Simulation summary

r²SCAN+rVV10 gives a 6-atom Mo cluster on bare monoclinic WO3(001) (lowest form found, unreacted with the surface) (remark: this method missed its lab check; an atom lies within the surface) an energy per atom relative to the bulk metal of 1.75 eV, a binding energy per atom relative to free atoms (positive = bound) of 4.24 eV and a fragmentation energy into adsorbed clusters of 4 and 2 atoms of 0.15 eV.
rev-vdW-DF2 predicts that Ta_6 on clean rutile TiO2(110) (lowest-energy geometry found, no chemical reaction with the support) (remark: the same calculation in r2SCAN+rVV10 missed its lab check; rests on an intact structure that is metastable against reacting with the surface; a cluster reacted with the surface in this method; depends on the slab's thickness) has an energy per atom relative to the bulk metal of 1.48 eV, a binding energy per atom relative to free atoms (positive = bound) of 6.77 eV, a fragmentation energy into adsorbed clusters of 4 and 2 atoms of 0.65 eV and a fragmentation energy into adsorbed clusters of 3 and 3 atoms of 2.74 eV.
r²SCAN+rVV10 predicts that a 2-atom Pd cluster on θ-TaN(0001), with a full layer of NH in the places of the next N (lowest form found, unreacted with the surface) (remark: this method missed its lab check; rests on an intact structure that is metastable against reacting with the surface; the program warned about an electronic state; the slab's magnetism may be an artefact; this method wrongly makes the bulk metal magnetic; the flat form may be barely stable, or a saddle; an idealized termination; the flat form isn't level) has an energy per atom relative to the bulk metal of 2.77 eV.
r²SCAN+rVV10 predicts that the Ta_2 cluster on α-cristobalite SiO2(101) (2.4 OSiMe3/nm², 2.4 OH/nm²) (lowest-energy geometry found, no chemical reaction with the support) (remark: this method missed its lab check; may include a change of the surface itself; an atom lies within the surface; rests on an intact structure that is metastable against reacting with the surface; the flat form isn't level) has an energy per atom relative to the bulk metal of 5.16 eV and a binding energy per atom relative to free atoms (positive = bound) of 3.15 eV.